First-principles data

compound; space group; case; theory; E_surf [J m-2]
PdCu5Au6 (0 0 1); P4/mmm; -; r2SCAN; 0.9
ZnBe2S3; P31; (2-1-11) surface; r2SCAN; 0.7